DFT results

C6 Ge1 Sn5 (P31m) by DFT (PBEsol) → harmonic mean of the directional hole effective masses 0.293 m_0, Hill shear modulus 97.51 GPa, E<sub>VRH</sub> 238.1 GPa, largest normal-mode wavenumber at the simulation cell's Brillouin-zone center 668.3 cm^-1, ΔE<sub>mix</sub> vs. P63mc SnC and P63mc GeC 17.35 meV per atom, ν<sub>H</sub> 0.221
GeBi2Te4 (R-3m), sheet, 1 layer by r2SCAN+rVV10 → harmonic mean of the directional hole effective masses 0.638 m_0
KNaPdH4 (I-4m2) by r2SCAN meta-GGA (remark: doubtful) → harmonic mean of the directional hole effective masses 3.163 m_0
Al1 Ga1 In2 N4 (Cm) by DFT (PBEsol) → harmonic mean of the directional hole effective masses 0.290 m_0
Sc2TaNbO8 (Immm) by DFT (PBEsol) → harmonic mean of the directional hole effective masses 2.090 m_0, Hill shear modulus 93.84 GPa, E<sub>VRH</sub> 243.6 GPa, largest normal-mode wavenumber at the simulation cell's Brillouin-zone center 806.3 cm^-1, ν<sub>H</sub> 0.298, polycrystalline longitudinal sound velocity 7.521 km s⁻¹
Ba1 O6 Sr1 Ti2 (Fm-3m) by DFT (PBE) (remark: doubtful) → harmonic mean of the directional hole effective masses 1.190 m_0
In3 N6 Sc2 Y1 (C2/m) by DFT (PBEsol) (remark: doubtful) → harmonic mean of the directional hole effective masses 0.666 m_0
Al8 As1 P1 Sb6 (Amm2) by DFT (PBEsol) (remark: doubtful) → harmonic mean of the directional hole effective masses 0.337 m_0
Cs2 F6 Mg1 Zn1 (Fm-3m) by r2SCAN meta-GGA (remark: doubtful) → harmonic mean of the directional hole effective masses 2.820 m_0
Mg4 O5 Zn1 (Immm) by PBE+D4+U (remark: doubtful) → harmonic mean of the directional hole effective masses 2.708 m_0
S6 Se1 Te3 Zn10 (P1) by DFT (PBEsol) → harmonic mean of the directional hole effective masses 0.307 m_0, ΔE<sub>mix</sub> vs. C2 Zn<sub>5</sub>S<sub>3</sub>Se<sub>2</sub> and C2 Zn<sub>5</sub>S<sub>3</sub>Te<sub>2</sub> 3.384 meV per atom
O6 Sc1 Sr2 Ta1 (Fm-3m) by DFT (PBE) (remark: doubtful) → harmonic mean of the directional hole effective masses 1.316 m_0
As1 Ga7 P3 Sb3 (R3) by DFT (PBEsol) → harmonic mean of the directional hole effective masses 0.068 m_0
Cd4 S1 Te3 (P-43m) by RPBE+D3 → harmonic mean of the directional hole effective masses 0.183 m_0, ΔE<sub>mix</sub> vs. F-43m CdTe and F-43m CdS 23.72 meV per atom
Cl4 Mn1 Zn1 (C2/m) by vdW-DF → harmonic mean of the directional hole effective masses 1.613 m_0, maximum site-projected spin moment 4.529 μ_B
Nb1 O4 Y1 (P2<sub>1</sub>) by DFT (PBE) → harmonic mean of the directional hole effective masses 1.747 m_0
Au1 Ir1 Sn2 Zr2 (R3m) by r2SCAN+D3(BJ)-ATM → harmonic mean of the directional hole effective masses 0.467 m_0
Cl3 Y1 (C2/m), two-dimensional crystal, layer count 1 by LDA (VWN) → harmonic mean of the directional hole effective masses 2.873 m_0
B1 N1 (P-6m2), two-dimensional crystal, 2L by non-SCC DFTB+LJ (tight binding) → harmonic mean of the directional hole effective masses 0.654 m_0
Hf2 S2 Se4 Zr1 (Cm) by DFT-LDA → harmonic mean of the directional hole effective masses 0.284 m_0
Cd1 O6 Sn2 Zn1 (R3) by DFT (PBEsol) → harmonic mean of the directional hole effective masses 2.539 m_0, Hill shear modulus 44.89 GPa, E<sub>VRH</sub> 122.3 GPa, largest normal-mode wavenumber at the simulation cell's Brillouin-zone center 600.6 cm^-1, ΔE<sub>mix</sub> vs. R-3 CdSnO<sub>3</sub> and R-3 ZnSnO<sub>3</sub> 8.909 meV per atom, ν<sub>H</sub> 0.362
HgZnS2 (P3m1) by DFT (PBEsol) → harmonic mean of the directional hole effective masses 0.172 m_0, Hill shear modulus 22.31 GPa, E<sub>VRH</sub> 60.20 GPa, C11 91.12 GPa, C12 50.83 GPa
Zn2Cd3S4Te (I-4m2) by DFT (PBEsol) → harmonic mean of the directional hole effective masses 0.484 m_0, ΔE<sub>mix</sub> vs. I-4m2 Zn<sub>5</sub>S<sub>4</sub>Te and I-4m2 Cd<sub>5</sub>S<sub>4</sub>Te 12.38 meV per atom
Bi2 Cl5 F1 (I4/mmm) by DFT (PBE) → harmonic mean of the directional hole effective masses 0.125 m_0